Simulation summary

Formula & Functional & log10(k$_{f}$/s⁻¹) at 200 °C & log10(k$_{f}$/s⁻¹) at 300 °C & log10(k$_{f}$/s⁻¹) at 400 °C & log10 of the reverse reaction rate per site in s⁻¹ at unit coverages and 300 °C \\
\hline
the reaction RhO* → Rh* + O* on Rh(100) & harmonic transition-state theory on RPBE//rev-vdW-DF2 & 10.4 & 10.8 & 11.2 & 9.0 \\